DFT results

CuI + SiHCl$_3$ → Cu(SiCl$_3$) + HI silylation transition state in the gas phase, S = 0 pathway by ωB97X-D3(BJ) -> length of the forming H–I bond 2.23 angstrom, Mayer bond index for the forming H-I bond 0.24